- MnCsSbO4 (P4/nmm, No. 129): r2SCAN+U largest atom-resolved magnetic moment 4.17 μB, magnetization 0.00 T, magnetic energy difference ΔE = E_other − E_FM (lowest-energy other order) -84 meV per magnetic atom
- ReCd2O4 (Imm2, No. 44): DFT-r2SCAN largest atom-resolved magnetic moment 0.79 μB, magnetization 0.00 T, magnetic energy difference ΔE = E_other − E_FM (lowest-energy other order) -61 meV per magnetic atom
- ZnAgCsF5 (C2/c, No. 15): DFT-r2SCAN largest atom-resolved magnetic moment 0.54 μB, magnetization 0.00 T, magnetic energy difference ΔE = E_other − E_FM (lowest-energy other order) -2.7 meV per magnetic atom
- CrB-type CoY: DFT-r2SCAN largest atom-resolved magnetic moment 1.48 μB, magnetization 0.00 T, absolute DOS spin polarization at E_F 0.0 %, magnetic energy difference ΔE = E_other − E_FM (lowest-energy other order) -65 meV per magnetic atom [experimental value: CoY (amorphous): saturation moment per atom 0.3 μB (film, 4.2 K)]
- Pt2PdNiO6 (Immm, No. 71): r2SCAN+U (remark: the magnetic order is undecided) largest atom-resolved magnetic moment 1.74 μB, magnetization 0.11 T, magnetic energy difference ΔE = E_other − E_FM (lowest-energy other order) 0.0 meV per magnetic atom
- VIrO4 (P-421m, No. 113): DFT-r2SCAN largest atom-resolved magnetic moment 0.44 μB, magnetization 0.00 T, absolute DOS spin polarization at E_F 97 %, magnetic energy difference ΔE = E_other − E_FM (lowest-energy other order) -32 meV per magnetic atom
- KNaMn2O4 (P21/m): r2SCAN+U+rVV10 largest atom-resolved magnetic moment 3.31 μB, magnetization 0.00 T, magnetic energy difference ΔE = E_other − E_FM (lowest-energy other order) -42.2 meV per magnetic atom
- Fe2BiKO5 (P4/mmm, No. 123): r2SCAN+rVV10 largest atom-resolved magnetic moment 3.52 μB, magnetization 0.00 T, magnetic energy difference ΔE = E_other − E_FM (lowest-energy other order) -421 meV per magnetic atom